| formula | symmetry | system | method | remark | result |
|---|---|---|---|---|---|
| a-In–Ga–Zn–O with cation ratio In:Ga:Zn = 2:3:1 | - | O atom (bonded to 1 In and 2 Ga; 3.19 Å from the defect) at an O vacancy holding two H (charge +2; as one H on metal and a hydroxyl; the missing O was bonded to 2 In and 2 Ga; nearest metals Ga at 1.9 Å, Ga at 2.4 Å, In at 2.5 Å, In at 3.0 Å and In at 3.4 Å) | r²SCAN | such values missed their lab check; a learned potential made the glass | NQCC C_Q for ¹⁷O 5.96 MHz; quadrupole asymmetry parameter η 0.29 |
| o-HfO₂ | Pca2₁ | complex of a Ti-on-Hf substitution and a F-on-O substitution, charge 0, spin 1/2, on the O site with 3 Hf at a mean 2.10 Å, about C1 symmetry, nucleus: O with 2 Hf at 2.01 to 2.09 Å and 1 Ti at 2.12 Å, 2.12 Å from the atom with the most spin | PBEsol on HSE06 geometries | the electron may be partly the host's own | isotropic hyperfine interaction with the oxygen-17 nucleus 3.24 MHz; anisotropic part b of the ¹⁷O hyperfine interaction (A∥ = a_iso + 2b) -2.08 MHz; e²qQ/h for ¹⁷O 1.61 MHz; integrated spin magnetization in the atom's Voronoi volume 0.018 electrons |
| ZnO | - | As-on-O substitution, net spin 1 μB at charge +4 and 0 μB at charge +3 | HISS | it has rearranged away from the named sites; one charge is never the lowest (negative U); the same atoms are lower as another defect; an unsure charge correction; from an extrapolated curve; such barriers missed their lab check, and real ones can be far lower | ΔEb for electron capture, q = +4 (classical, from potential energy curves along the configuration coordinate) 0.52 eV |
| HfZrO₄ | Pc | complex of a vacancy on the O sublattice and a Si-on-Hf substitution, on the O site with 2 Hf + 2 Zr neighbours at a mean 2.19 Å, net spin 1 μB at charge +1 and 0 μB at charge 0, in a metastable form at charge 0 | DD-r²SCAN | one charge is never the lowest (negative U); such values missed their lab check | classical (Franck-Condon) emission energy for radiative electron capture at charge +1 0.84 eV; vertical optical ionization energy, electron to the conduction band, initial charge state 0 2.63 eV |
| amorphous Al₂O₃ with 7.2 OH groups/nm² | - | Hf atom (bonded to 4 O, and to 2 O of the surface) of intact adsorbed Hf(OtBu)4, coverage 0.45 per nm² | r²SCAN+rVV10 | one small patch, and a learned potential made the glass; the surface is metastable, as it has a lower form; partly dissociated, with a bond stretched by over 18%; a bond of the surface opens | minimum Hf–O bond length 1.94 Å; distance from Hf to its farthest bonded O neighbor 2.33 Å; min. Hf-O bond length (to surface) 2.33 Å; length of the longest bond from hafnium to surface oxygen 2.60 Å; height relative to the topmost heavy atom of the surface before adsorption 0.8 Å |
| coherent Si₀.₅Ge₀.₅/Si(001) heterostructure with Si₀.₅Ge₀.₅ strained to the substrate | - | Si vacancy (charge -2; 0.7 Å into the Si0.5Ge0.5 from the interface; nearest its centre are Si at 1.7 Å, Ge at 2.0 Å and Si at 2.0 Å) in a stack | PBEsol on HSE06 geometries | atoms' shifts narrowly missed their lab check; one small model of the interface | change in initial-state Si 2p binding energy caused by the defect at one atom 3.6 Å from its centre -0.38 eV; change in initial-state Ge 2p binding energy caused by the defect at one atom 3.7 Å from its centre -0.44 eV; defect-induced Si 2p core-level binding energy shift (initial-state approximation, mean of 2 atoms at 3.8 Å from the defect centre, lower-valued of 2 groups there) -0.55 eV; defect-induced ΔEB(Si 2p) (initial state, averaged over 3 atoms 3.8 Å from the defect center, higher of 2 distinct values there) -0.46 eV; change in initial-state Ge 2p binding energy caused by the defect at one atom 3.8 Å from its centre -0.56 eV; defect-induced Si 2p core-level binding energy shift (initial-state approximation, mean of 2 atoms at 3.9 Å from the defect centre) -0.58 eV |
| the aqueous cleavage of the Si-N bond of Si(OSi(OH)3)(OH)2-NHSiH3 (a cluster model of nitride with silica on it) by H2F3⁻ | - | 3 further explicit waters, etchant at 1 mol/L, associative path | B3LYP-D4/C-PCM | this method missed its lab check; ωB97M-V's Si-N barriers are far below those from measured etch rates | Gibbs free energy increase at 25 °C between the two points that define the ωB97M-V barrier 31.5 kJ/mol |
| Si₂H₆* → SiH₃SiH₂* + H* on Cl-precovered Co/Si-terminated CoSi(100) (8.5 Cl/nm²) | - | 1.17 nm² cell | optB88-vdW//rev-vdW-DF2 | the same calculation in rev-vdW-DF2 missed its lab check on clean surfaces' barriers; the layer rearranges into a higher form than its reference, and a lower one may exist | apparent activation energy relative to the gas-phase reactant 1.22 eV |
| H-terminated Si(100)-(2×1) with one H per dimer atom | - | reaction Si-H* + Ga(NMe2)3 → Si-Ga(NMe2)2* + HNMe2 (ligand exchange on a hydrogen-ended surface), 1.18 nm² cell | HSE06-D3(BJ)//r²SCAN+rVV10 with a ωB97M-V cluster correction | not checked against measurements | energy change on reactant adsorption (adsorbed minus separated) -0.73 eV; overall reaction energy ΔE (isolated reactants → isolated products) -0.74 eV; ΔE_rxn from separated reactants to products still adsorbed on the surface -1.73 eV; E_des of the gas-phase product 0.99 eV |
| N on O's site with added H near the interface of amorphous SiO₂ on amorphous InGaZnO₄ (model 2) | - | 6.4 Å into the amorphous InGaZnO4 from interface 1 | HSE | one site in one model; its depth differs with its charge | net spin magnetic moment in charge state 0 0.00 μ_B |
| intermediate in the aqueous oxidation of the Ge-Ge bond of Ge(GeH3)(OH)2-GeH3 (a cluster model of germanium) by peracetic acid | - | 3 further explicit waters, etchant at 1 mol/L, multistep oxidation; at this point: adduct | ωB97M-V/SMD//B3LYP-D4 | - | intrinsic atomic orbital (IAO) charge of the departing germanium 0.29 e |
| Ruddlesden-Popper Sr5Ti4O13 with 2 Zr for Ti in 2 formula units | - | lowest arrangement found, stress-free, space group Cc, the ideal Ruddlesden-Popper cell's axes a ≤ b, single domain at 0 K and fixed strain | DFT-LDA | the same calculation in r2SCAN+rVV10 missed its lab check; the cell is polar, so this may be a frozen ferroelectric's response | avg. static dielectric constant κ 109; static dielectric constant along a 147; zero-frequency dielectric constant for E ∥ b 147; static relative permittivity along the c axis 33.5 |